Computed values

Sc₂ZnTiO₆ [#148] by SevenNet-0 (machine-learned potential) => elastic constant C44 54.66 GPa, Poisson's ratio (Hill average) 0.313, longitudinal speed of sound in a polycrystal 7.205 km/s, transverse speed of sound in a polycrystal 3.760 km/s, elastic Debye temperature 553.7 K
Ti₄AuInC₂ [#187] by SevenNet-0 (machine-learned potential) => elastic constant C44 52.18 GPa, Poisson's ratio (Hill average) 0.307, longitudinal speed of sound in a polycrystal 5.174 km/s, transverse speed of sound in a polycrystal 2.728 km/s, elastic Debye temperature 369.5 K
Hg2Cd2Se3Te [P-4m2] by DFT (LDA) => elastic constant C44 21.86 GPa, Poisson's ratio (Hill average) 0.374, longitudinal speed of sound in a polycrystal 3.251 km/s, transverse speed of sound in a polycrystal 1.457 km/s, elastic Debye temperature 159.1 K
RhCu [#129] by PET-OMAD-S (machine-learned potential) => elastic constant C44 131.5 GPa, Poisson's ratio (Hill average) 0.287, longitudinal speed of sound in a polycrystal 5.654 km/s, transverse speed of sound in a polycrystal 3.089 km/s, elastic Debye temperature 441.3 K
Ba₂Zn₂SiIn [#187] by MACE-MPA-0 (machine-learned potential) => elastic constant C44 17.58 GPa, Poisson's ratio (Hill average) 0.287, longitudinal speed of sound in a polycrystal 3.339 km/s, transverse speed of sound in a polycrystal 1.825 km/s, elastic Debye temperature 193.5 K
SrPtAl₃ [#107] by PET-OMAD-S (machine-learned potential) => elastic constant C44 40.38 GPa, Poisson's ratio (Hill average) 0.307, longitudinal speed of sound in a polycrystal 4.442 km/s, transverse speed of sound in a polycrystal 2.344 km/s, elastic Debye temperature 285.3 K
AgCu₈ [#139] by GFN1-xTB (tight binding) => elastic constant C44 25.88 GPa, Poisson's ratio (Hill average) 0.381, longitudinal speed of sound in a polycrystal 3.702 km/s, transverse speed of sound in a polycrystal 1.625 km/s, elastic Debye temperature 224.1 K
SrNiSiN [#129] by SevenNet-0 (machine-learned potential) (remark: doubtful: it relaxed to a cell whose proportions differ from the given one's by over 8%) => elastic constant C44 36.59 GPa, Poisson's ratio (Hill average) 0.347, longitudinal speed of sound in a polycrystal 5.341 km/s, transverse speed of sound in a polycrystal 2.582 km/s, elastic Debye temperature 344.4 K
Co₂ZrGe₂ [#139] by PET-OMat-S (machine-learned potential) => elastic constant C44 71.69 GPa, Poisson's ratio (Hill average) 0.310, longitudinal speed of sound in a polycrystal 5.570 km/s, transverse speed of sound in a polycrystal 2.925 km/s, elastic Debye temperature 397.2 K
YRu2Ga2C [P4/mmm] by SevenNet-0 (machine-learned potential) => elastic constant C44 33.06 GPa, Poisson's ratio (Hill average) 0.364, longitudinal speed of sound in a polycrystal 5.387 km/s, transverse speed of sound in a polycrystal 2.494 km/s, elastic Debye temperature 333.9 K
Ti₃RuPd₄ [#123] by MACE-MPA-0 (machine-learned potential) => elastic constant C44 61.46 GPa, Poisson's ratio (Hill average) 0.358, longitudinal speed of sound in a polycrystal 4.983 km/s, transverse speed of sound in a polycrystal 2.344 km/s, elastic Debye temperature 315.9 K
Mg₂YAs₂ [#164] by PET-OMat-S (machine-learned potential) => elastic constant C44 42.43 GPa, Poisson's ratio (Hill average) 0.290, longitudinal speed of sound in a polycrystal 5.048 km/s, transverse speed of sound in a polycrystal 2.744 km/s, elastic Debye temperature 322.1 K
In₂AlP₂As [#119] by PET-OMAD-S+D3(BJ) (machine-learned potential) => elastic constant C44 40.75 GPa, Poisson's ratio (Hill average) 0.313, Vickers hardness (empirical estimate) 4.633 GPa, longitudinal speed of sound in a polycrystal 4.961 km/s, transverse speed of sound in a polycrystal 2.588 km/s, elastic Debye temperature 299.8 K
AgCuTlInTe₄ [#82] by BEEF-vdW => elastic constant C44 17.90 GPa, Poisson's ratio (Hill average) 0.331, longitudinal speed of sound in a polycrystal 2.878 km/s, transverse speed of sound in a polycrystal 1.448 km/s, elastic Debye temperature 148.0 K
Pd₅Co [#123] by PET-OMat-S (machine-learned potential) (remark: not the ground state) => elastic constant C44 76.62 GPa, highest zone-centre vibration of the computed cell 229.5 cm⁻¹, Poisson's ratio (Hill average) 0.337, longitudinal speed of sound in a polycrystal 4.556 km/s, transverse speed of sound in a polycrystal 2.261 km/s, elastic Debye temperature 308.9 K
In₅As₄Sb [#119] by DFT-PBEsol => elastic constant C44 32.43 GPa, Poisson's ratio (Hill average) 0.297, Vickers hardness (empirical estimate) 3.719 GPa, longitudinal speed of sound in a polycrystal 3.898 km/s, transverse speed of sound in a polycrystal 2.094 km/s, elastic Debye temperature 225.4 K